{"compound": "Hf3Ti2C2N3", "space_group": "Imm2", "system": "neutral Hf vacancy (site 3 of 3), 50-atom cell", "method": "r²SCAN", "mean outward NN displacement Δr around the defect [Å]": 0.069, "maximum displacement of a host atom from its unrelaxed position [Å]": 0.166}
{"compound": "TiBi4(101) surface", "space_group": "P4/mcc, tetragonal", "system": "8.9 Å thick", "method": "vdW-DF", "vacuum work function [eV]": 3.99}
{"compound": "TaPt2S2Se4", "space_group": "Cm", "method": "r2SCAN+D3(BJ)", "length of lattice vector a [Å]": 12.95, "cell length b [Å]": 3.582, "cell parameter along the c axis [Å]": 8.313}
{"compound": "K4Re2OCl10", "space_group": "Fmmm, orthorhombic", "system": "Al_Re, substitution level 1/4", "method": "PBEsol", "remark": "not the ground state", "length of lattice vector a [Å]": 9.988, "cell length b [Å]": 9.948, "cell parameter along the c axis [Å]": 17.41, "average distance from the dopant site to its nearest neighbor [Å]": 2.025, "relative change in volume per atom [%]": 0.211}
{"compound": "V5Co8", "space_group": "R-3m, rhombohedral", "method": "MEAM (force field)", "remark": "without LO-TO splitting", "highest phonon wavenumber at q = 0 (without LO–TO splitting) [cm⁻¹]": 362}
{"compound": "MgHf2Ir3", "space_group": "P4/mmm", "method": "r2SCAN-L", "average DOS within approximately ±0.2 eV of the Fermi level [states/eV per atom]": 0.415}
{"compound": "CaMnAsH", "space_group": "P4/nmm", "system": "(100) surface, 5.7 Å film", "method": "PBEsol", "surface energy per unit area [J/m²]": 1.29}
{"compound": "NbRhCoGa", "space_group": "F-43m, cubic", "method": "r²SCAN", "magnetization M [μ_B/atom]": 0.50}
{"compound": "Ba3Sc2Sb4", "space_group": "C2/m, monoclinic", "method": "r2SCAN+D3(BJ)", "computed energy of the lowest unoccupied state relative to the highest occupied state [eV]": 0.181}
{"compound": "CuAgPbTe3", "space_group": "P1", "method": "r²SCAN", "average DOS within approximately ±0.4 eV of the Fermi level [states/eV per atom]": 0.474, "formation energy referenced to the Imm2 phases of Cu2PbTe3 and Ag2PbTe3 [meV atom⁻¹]": -0.238}
{"compound": "ScCo(110) surface", "space_group": "Pm-3m, cubic", "system": "13.0 Å thick", "method": "r2SCAN+rVV10", "largest on-site spin moment [Bohr magnetons]": 1.395}
{"compound": "ScPt12Sn3", "space_group": "P4/mmm", "system": "neutral Pt vacancy (site 5 of 5), 32-atom cell, from the pure elements", "method": "PET-OMat-S (machine-learned potential)", "ΔE_f [eV]": 0.56}
{"compound": "Pb4SSe2Te(001) surface", "space_group": "C2/m, monoclinic", "system": "7.1 Å thick", "method": "r²SCAN", "remark": "doubtful: the cell's symmetry or starting geometry may have kept it from a lower structure", "computed energy gap [eV]": 0.52}
{"compound": "Na2SnF6", "space_group": "P-31m, trigonal", "method": "HISS", "computed widest gap in the density of states around E_F [eV]": 9.173, "computed energy of the lowest unoccupied state relative to the highest occupied state [eV]": 9.173}
{"compound": "Rb2PtH6", "space_group": "Fm-3m, cubic", "method": "PBEsol", "V/N [Å³ per atom]": 16.6}
{"compound": "RhZn2Al6(10-10) surface", "space_group": "P-62m, hexagonal", "system": "12.3 Å thick", "method": "r²SCAN", "average DOS within approximately ±0.2 eV of the Fermi level [states/eV per atom]": 0.328}
{"compound": "BaSrPt", "space_group": "P3m1, trigonal", "system": "V_Ba^{0}, supercell of 27 atoms", "method": "HSE06", "average DOS within approximately ±0.4 eV of the Fermi level [states/eV per atom]": 0.437}
{"compound": "zircon-type HoPO4", "method": "HISS", "magnetization M [μ_B/atom]": 0.67}
{"compound": "PtSi2", "space_group": "Pnnm", "method": "vdW-DF-C09", "average DOS within approximately ±0.4 eV of the Fermi level [states/eV per atom]": 0.331}
{"compound": "GeBi2S4", "space_group": "R-3m, rhombohedral", "system": "2D slab, 2L", "method": "LDA", "IP [eV]": 6.36}
{"compound": "PbSe2", "space_group": "Pa-3, cubic", "method": "HISS", "computed widest gap in the density of states around E_F [eV]": 1.171, "computed energy of the lowest unoccupied state relative to the highest occupied state [eV]": 1.171}
{"compound": "Co7NiB8", "space_group": "Pm", "system": "neutral Co vacancy (site 6 of 7), 32-atom cell", "method": "PBEsol", "mean outward NN displacement Δr around the defect [Å]": -0.022, "maximum displacement of a host atom from its unrelaxed position [Å]": 0.109}
{"compound": "CrVO4-type InPO4", "space_group": "Cmcm, orthorhombic", "system": "Ge_In, substitution level 1/6", "method": "PBEsol", "cell spin magnetic moment [Bohr magnetons]": 0.926, "largest on-site spin moment [Bohr magnetons]": 0.244}
{"compound": "Cd2Zn2Te3S", "space_group": "Cm, monoclinic", "method": "PBEsol", "ρ [g cm⁻³]": 5.597, "⟨d_NN⟩ [Å]": 2.561, "length of lattice vector a [Å]": 29.45, "cell length b [Å]": 4.310, "cell parameter along the c axis [Å]": 7.443, "∠(a, c) of the conventional cell [degrees]": 104.5}
{"compound": "HfSn3S5Se3", "space_group": "Pm, monoclinic", "method": "r2SCAN+D3(BJ)", "ΔE_f [eV per atom]": -0.81}
{"compound": "Ba3Ga4Si2(110) surface", "space_group": "C2/m, monoclinic", "system": "8.1 Å thick", "method": "PBEsol", "surface energy per unit area [J/m²]": 0.89}
{"compound": "Ti2NbSn", "space_group": "P4/mmm, tetragonal", "system": "V_Sn^{0}, relative to the pure elements, supercell of 32 atoms", "method": "HSE06", "remark": "doubtful: it includes the strain energy of another functional's geometry", "ΔE_f [eV]": 4.48}
{"compound": "MnAu2Zn(110) surface", "space_group": "Fm-3m, cubic", "system": "8.9 Å thick", "method": "WC", "remark": "doubtful: it includes the strain energy of another functional's geometry", "surface energy per unit area [J/m²]": 1.20}
{"compound": "Sb4Te3", "space_group": "R-3m", "system": "Nb substituting for Sb (6-fold site), 1 in 28", "method": "CAM-B3LYP", "remark": "doubtful", "computed widest gap in the density of states around E_F [eV]": 1.673, "computed energy of the lowest unoccupied state relative to the highest occupied state [eV]": 1.673, "cell spin magnetic moment [Bohr magnetons]": 4}
{"compound": "AlGaS2I2", "space_group": "Pc, monoclinic", "method": "rVV10", "hole eff. mass (directional harmonic avg.) [m₀]": 0.782, "Hill-averaged shear modulus G_H [GPa]": 12.66, "E_VRH [GPa]": 31.68, "highest Gamma-point phonon wavenumber of the calculated cell [cm⁻¹]": 406.0, "formation energy referenced to the Pmn21 phases of GaSI and AlSI [meV atom⁻¹]": 1.000, "Poisson's ratio from the Hill-averaged bulk and shear moduli": 0.251}
{"compound": "MgRh2Si", "space_group": "Fm-3m, cubic", "system": "Si_Mg^{0}, relative to the pure elements, supercell of 32 atoms", "method": "r²SCAN", "ΔE_f [eV]": 0.64}
{"compound": "KTlCl2(11-20) surface", "space_group": "R3m, rhombohedral", "system": "4.3 Å thick", "method": "r²SCAN", "surface energy per unit area [J/m²]": 0.17}